{"formula": "5-layer WSe2 slab with the stacking sequence AbA-CaC-AcA-CaC-AbA", "case": "sites labeled bottom to top, uppercase for anions and lowercase for cations", "xc": "HSE06 on r2SCAN+rVV10 geometries", "remark": "not checked against measurements", "electrostatic potential offset of layer 2 relative to layer 1 (averaged over each layer's atoms, layers labelled from the bottom) [mV]": 51.4, "electrostatic potential offset of layer 3 relative to layer 2 (averaged over each layer's atoms, layers labelled from the bottom) [mV]": 0.5, "electrostatic potential offset of layer 4 relative to layer 3 (averaged over each layer's atoms, layers labelled from the bottom) [mV]": -0.5, "electrostatic potential offset of layer 5 relative to layer 4 (averaged over each layer's atoms, layers labelled from the bottom) [mV]": -51.4}
{"formula": "8-layer stack of BN in Ab Bc Ca Ab Bc Ca Ab Bc stacking", "case": "sites labeled bottom to top, uppercase for anions and lowercase for cations", "xc": "HSE06 on r2SCAN+rVV10 geometries", "remark": "not checked against measurements", "electrostatic potential offset of layer 2 relative to layer 1 (averaged over each layer's atoms, layers labelled from the bottom) [mV]": 133.2, "electrostatic potential offset of layer 3 relative to layer 2 (averaged over each layer's atoms, layers labelled from the bottom) [mV]": 120.0, "electrostatic potential offset of layer 4 relative to layer 3 (averaged over each layer's atoms, layers labelled from the bottom) [mV]": 119.9, "electrostatic potential offset of layer 5 relative to layer 4 (averaged over each layer's atoms, layers labelled from the bottom) [mV]": 119.7, "electrostatic potential offset of layer 6 relative to layer 5 (averaged over each layer's atoms, layers labelled from the bottom) [mV]": 118.0, "electrostatic potential offset of layer 7 relative to layer 6 (averaged over each layer's atoms, layers labelled from the bottom) [mV]": 115.9}
{"formula": "5-layer stack of WS2 in AbA BcB AbA BaB CbC stacking", "case": "sites labeled bottom to top, uppercase for anions and lowercase for cations", "xc": "optB86b-vdW", "remark": "not checked against measurements", "electrostatic potential offset of layer 2 relative to layer 1 (averaged over each layer's atoms, layers labelled from the bottom) [mV]": -48.8, "electrostatic potential offset of layer 3 relative to layer 2 (averaged over each layer's atoms, layers labelled from the bottom) [mV]": 56.2, "electrostatic potential offset of layer 4 relative to layer 3 (averaged over each layer's atoms, layers labelled from the bottom) [mV]": 0.5, "electrostatic potential offset of layer 5 relative to layer 4 (averaged over each layer's atoms, layers labelled from the bottom) [mV]": 49.7}
{"formula": "a 3-layer stack of MoSi2N4 in AbBcBbA BcCaCcB CaAbAaC stacking", "case": "sites lettered from the bottom, anions in capitals", "xc": "optB86b-vdW", "remark": "not checked against measurements", "electrostatic potential offset of layer 2 relative to layer 1 (averaged over each layer's atoms, layers labelled from the bottom) [mV]": 138.0, "electrostatic potential offset of layer 3 relative to layer 2 (averaged over each layer's atoms, layers labelled from the bottom) [mV]": 133.4}
{"formula": "vdW stack of 4 MoS2 monolayers in AbA/BcB/AbA/BaB registry", "case": "sites labeled bottom to top, uppercase for anions and lowercase for cations", "xc": "rev-vdW-DF2 with spin-orbit coupling", "remark": "not checked against measurements", "electrostatic potential offset of layer 2 relative to layer 1 (averaged over each layer's atoms, layers labelled from the bottom) [mV]": -51.2, "electrostatic potential offset of layer 3 relative to layer 2 (averaged over each layer's atoms, layers labelled from the bottom) [mV]": 59.9, "electrostatic potential offset of layer 4 relative to layer 3 (averaged over each layer's atoms, layers labelled from the bottom) [mV]": -8.9}
{"formula": "5-layer stack of H-MoTe2 in AbA BcB CaC AbA BcB stacking", "case": "sites labeled bottom to top, uppercase for anions and lowercase for cations", "xc": "LDA", "remark": "not checked against measurements", "electrostatic potential offset of layer 2 relative to layer 1 (averaged over each layer's atoms, layers labelled from the bottom) [mV]": -54.8, "electrostatic potential offset of layer 3 relative to layer 2 (averaged over each layer's atoms, layers labelled from the bottom) [mV]": -69.5, "electrostatic potential offset of layer 4 relative to layer 3 (averaged over each layer's atoms, layers labelled from the bottom) [mV]": -69.3, "electrostatic potential offset of layer 5 relative to layer 4 (averaged over each layer's atoms, layers labelled from the bottom) [mV]": -79.9}
{"formula": "a stack of α-In2Se3-type Ga2Se3 (fourfold side up), α-In2Se3-type Ga2Se3 (fourfold side up) and α-In2Se3-type Ga2Se3 (fourfold side down) (bottom to top) in AcBbA BaCcB CaAbC stacking", "case": "sites lettered from the bottom, anions in capitals", "xc": "r2SCAN+rVV10", "remark": "not checked against measurements; rough, as the gap is nearly or fully closed", "electrostatic potential offset of layer 2 relative to layer 1 (averaged over each layer's atoms, layers labelled from the bottom) [mV]": 1190.2, "upward e⁻ transfer (layer 1 → layer 2) [×10¹² cm⁻²]": 2.59, "electrostatic potential offset of layer 3 relative to layer 2 (averaged over each layer's atoms, layers labelled from the bottom) [mV]": -40.5, "upward e⁻ transfer (layer 2 → layer 3) [×10¹² cm⁻²]": 1.04}
{"formula": "a 4-layer stack of InSe in AbbA CaaC AbbA BccB stacking", "case": "sites lettered from the bottom, anions in capitals", "xc": "HSE06 on r2SCAN+rVV10 geometries", "remark": "not checked against measurements", "electrostatic potential offset of layer 2 relative to layer 1 (averaged over each layer's atoms, layers labelled from the bottom) [mV]": 13.3, "electrostatic potential offset of layer 3 relative to layer 2 (averaged over each layer's atoms, layers labelled from the bottom) [mV]": 0.3, "electrostatic potential offset of layer 4 relative to layer 3 (averaged over each layer's atoms, layers labelled from the bottom) [mV]": -12.8}